First-principles data

| crystal | symmetry | functional | bulk modulus K [GPa] |
|---|---|---|---|
| ordered Hg0.8Cd0.2Se0.8S0.2 | Imm2 | DFT (r2SCAN) | 52 |